Computed values

| crystal | space group | functional | result |
|---|---|---|---|
| Li3Y2ScTe6 | C2/m | r2SCAN+rVV10 | mean electron mass 0.48 electron masses |
| Cs2PdCl6 | Fm-3m | r2SCAN+rVV10 | energy of formation -1.53 eV per atom |
| Y2Au4Zn5 | Fmmm | r²SCAN | energy of formation -0.55 eV per atom |
| Tl2PrSmS4 | P2/m | r2SCAN+rVV10 | band centre from the valence band top (filled shells, S 3p) -2.43 eV |
| Zr5Al | Cm | r²SCAN | resistivity times mean free path along worst axis 40.8 ×10⁻¹⁶ Ω m² |
| BaMo6S8 | R-3 | r²SCAN | mean Bader basin volume (Ba) 25.9 Å³; mean Bader basin volume (Mo) 13.4 Å³; mean Bader basin volume (S) 24.4 Å³ |
| W4O4(PO4)5 | Cc | r2SCAN+U shifted to the HSE06 gap | theoretical onset above band gap 0.02 eV; onset of direct absorption at 10 per μm 3.84 eV; direct absorption at 589 nm 0.00 per μm; efficiency of an ideal solar cell 0.5 μm thick by direct absorption 9.5 % |
| Sc2PtSi3 | Fmmm | r²SCAN | shear modulus 65.0 GPa; Young's modulus 166 GPa; Poisson ratio 0.27; density 5.89 g/cm³; hydrostatic bulk modulus 111 GPa; universal anisotropy index 0.67 |
| C6H3ONCl4 | P-1 | r2SCAN+rVV10 | distance to the next valence band 0.41 eV |
| Ca3InN | Pm-3m | r²SCAN | plasma frequency 3.86 eV; rms Fermi velocity 4.89 ×10⁵ m/s; resistivity times mean free path 16.7 ×10⁻¹⁶ Ω m² |
| Mg2RhAl6 | P-3m1 | r²SCAN | states at the Fermi level per eV per atom of its element (Rh 4d) 0.36; states at the Fermi level per eV per atom of its element (Al 3p) 0.25 |
| Ni2Pt9Ag | P4/mmm | r²SCAN | volume 14.7 Å³ per atom |